Rh(cod)Cp adsorbed on Rh(211), cod: 1,5-cyclooctadiene by r2SCAN+rVV10//rev-vdW-DF2 (remark: the same calculation in rev-vdW-DF2 missed its lab check; the slab's lower magnetic state isn't used) -> formation energy (against Rh(cod)Cp(g)) -3.76 eV, formation energy relative to Rh(s), CH4(g) and H2(g) 11.85 eV
F-covered amorphous Al2O3 (7.2 F atoms/nm²), reaction Al* + 3 F* + C2H6(g) → Al vacancy + AlF2(C2H5)(g) + HF(g) at a top Al atom (originally bonded to 2 O and 2 F), 1.11 nm² surface cell by r2SCAN+rVV10 (remark: this method missed its lab check on which materials etch; one patch of a glass that a learned potential made; the surface is metastable, as it has a lower form) -> overall reaction energy per atom removed 5.19 eV
a-In–Ga–Zn–O with cation ratio In:Ga:Zn = 3:1:2, O atom (neighbours Ga at 1.88 Å (which has 3 O), Zn at 1.96 Å (4 O), In at 2.24 Å (5 O), Zn at 2.31 Å (4 O); 2.24 Å from the defect) at an O vacancy (charge 0; the missing O was bonded to 2 In, 1 Ga and 1 Zn; nearest metals Ga at 1.5 Å, In at 1.9 Å, Zn at 2.0 Å, In at 2.6 Å and Ga at 3.0 Å) by LAK ΔSCF on r2SCAN geometries (remark: not checked against measurements; a learned potential made the glass) -> O 1s chemical shift in binding energy, referenced to the average of all O sites in the defect-free film 0.00 eV
Nb-doped 2H-MoSe2 (P63/mmc) with 3.12% of Mo sites substituted (5.0×10²⁰ cm⁻³), ordered uncharged dopants in a bulk layered crystal, r2SCAN+rVV10-optimized lattice of the undoped material, spin-orbit effects ignored by r2SCAN on r2SCAN+rVV10 geometries (remark: not checked against measurements) -> depth of EF below the valence-band edge for rigid undoped-host bands with the same hole count 0.240 eV, DOS(EF) of the pristine host under equivalent rigid-band hole doping 3.3e+21 per eV per cm³
V_O near the a-ZrO2/a-Al2O3 interface, 4.1 Å deep in amorphous ZrO2 measured from interface 2, site bonded to 3 Zr atoms, Fermi level at its own VBM, O2 molecules as reservoir by HISS (remark: one site in one model; not converged with the cell's size; a lower structure may be missing; not checked against measurements) -> E_form(q = +2) -3.78 eV
SiHF3* → SiHF2* + F* on the Si-terminated CoSi2(111) surface by harmonic transition-state theory on optB88-vdW//rev-vdW-DF2 (remark: the same calculation in rev-vdW-DF2 missed its lab check on barriers) -> log10 k_fwd (s⁻¹) at 200 °C 1.5, log10 k_fwd (s⁻¹) at 300 °C 3.2, log10 k_fwd (s⁻¹) at 400 °C 4.5, log10 of the reverse rate coefficient in s⁻¹ per surface site at 300 °C, for unit coverages of the reacting species 2.1, log10 γ at 300 °C, γ = reaction probability per gas-surface collision -9.8
AlHCl2* → AlCl2* + H* on Ru(0001) by RPBE//rev-vdW-DF2 (remark: this method puts whole depositions too far uphill) -> reaction energy at infinite separation of the adsorbed species 0.04 eV
wz-GaN with a cation-site Y concentration of 8.33%, zero stress, one Ga44Y4N48 special quasirandom structure (SQS) by r2SCAN+rVV10 (remark: not checked against measurements) -> longitudinal acoustic velocity along c (open circuit) 7.57 km s⁻¹
isolated Ca⁰–Mn⁰ atom pair, lowest-energy state found, separate α and β spatial orbitals by scalar-relativistic Hartree-Fock (remark: unlike r2SCAN's) -> number of spin-up minus spin-down electrons with the atoms 2.8 Å apart 7
zirconium mononitride (space group Fm-3m), random distribution of nitrogen vacancies, c = 2.9/100 per lattice site, or 6% relative to N sites only by PBEsol -> density 7.32 g/cm³, volume change relative to the perfect crystal with the same number of lattice sites (uncertainty at least 0.5 percentage points) 0.2 %
hydroxylated (101) surface of α-cristobalite SiO2, 4.9 OH nm⁻², all single silanols, reaction O-HfCl3* + Me2NNH2 → O-HfCl2(NHNMe2)* + HCl (co-reactant's ligand exchange; following O-H* + HfCl4 → O-HfCl3* + HCl; the grafted Hf is bonded to one O and one OH of the surface), 1.63 nm² surface cell by r2SCAN+rVV10 (remark: the saddle may be that of another motion) -> ZPE contribution to the surface reaction barrier Ea, referenced to the adsorbed reactant -0.17 eV, ΔZPE of the transition state relative to the separated reactants -0.08 eV
indium gallium zinc oxide (space group R3m), substitutional B on the Ga site by r2SCAN with HSE06 band edges + a polaron self-interaction correction -> zero-phonon line for electron capture in charge state +1 1.79 eV, Franck–Condon shift for electron capture at charge +1 0.89 eV, avg. phonon energy (e⁻ capture at q = +1) 45 meV, lower bound on the HR factor for electron capture at charge +1 19.8, classical electron capture barrier ΔEb (initial charge +1) 0.23 eV, luminescence band width at 300 K for capture of an electron by the defect with charge +1 0.56 eV
bare Mo(110), surface Mo atom (bonded to 10 Mo, and to Cl and Hf of the adsorbate; 0.1 Å below the adsorbate-free surface's top heavy atom) beside reacted HfCp2Cl2 (split into C10H9ClHf (on Mo), H (on Mo) and Cl (on Mo)), coverage 0.89 per nm² by r2SCAN+rVV10 (remark: other products may be lower) -> length of the shortest molybdenum–molybdenum bond 2.57 Å, longest Mo-Mo bond distance 3.23 Å, d(Mo–Cl_ads) 2.66 Å, d(Mo–Hf_ads) 2.84 Å
cubic indium(III) oxide, O self-interstitial neighboring an O self-interstitial, charge +1, spin 1/2, about C1 symmetry, nucleus: O with 1 O at 1.46 Å and 2 In at 2.08 to 2.24 Å, part of the defect, 2.64 Å from the atom with the most spin by PBEsol on HSE06 geometries -> a_iso(¹⁷O) -2.44 MHz, A_dip(¹⁷O) (A∥ = A_iso + 2A_dip) -14.4 MHz, electric quadrupole interaction constant eQV_zz/h of O-17 -18.3 MHz, net spin within the atom's Voronoi cell 0.083 electrons
bare Cu(111) surface, ordered monolayer of the thiol C8H18S (R-SH → RS* + ½ H2, R = octyl), areal density 4.55 nm⁻², 1-molecule supercell by rev-vdW-DF2 (remark: not checked against measurements) -> bare-substrate work function 5.07 eV
*Mo(NH)Cl2 → *Mo(HCl)NCl on β-Mo2N(001) (Mo/N termination) by harmonic transition-state theory on RPBE//rev-vdW-DF2 (remark: only an estimate, as no saddle converged) -> log10 k_fwd (s⁻¹) at 200 °C -6.0, log10 k_fwd (s⁻¹) at 300 °C -2.6, log10 k_fwd (s⁻¹) at 400 °C -0.2, log10 kr (s⁻¹) for the reverse reaction at 300 °C 8.7